First-principles data

Ba<sub>3</sub>O<sub>6</sub>Pd<sub>2</sub>Ra in C2 / PET-MAD-S 1.6 (machine-learned potential) (remark: doubtful: the cell and its end members may not have kept one structure) / ΔH<sub>mix</sub> relative to Ra<sub>2</sub>PdO<sub>3</sub> (Immm) and Ba<sub>2</sub>PdO<sub>3</sub> (Immm): -17.40 meV atom⁻¹